Q: What does PBEsol+D3(BJ) give for AlCuGaLiSe$_4$ (No. 40)?
A: The hole mass (harmonic mean over directions) is 0.268 m_e.

Task: estimate the DFT (r2SCAN) result for ordered CdAlSi0.5Ge0.5O4F (C2) (-1.6% uniaxial strain along [010]).
Answer: volume 11 Å³/atom

Task: estimate the AM05 result for Rb2SI4 (I4/mmm) (remark: doubtful).
Answer: hole mass (harmonic mean over directions) 4.357 m_e

Q: What does DFT (LDA) give for RuRhCo4 (C2/m)?
A: The density of states within about 0.2 eV of the Fermi level is 1.679 states/eV per atom, the spin polarisation near the Fermi level is -39.14 % and the largest spin moment on one atom is 1.770 μB.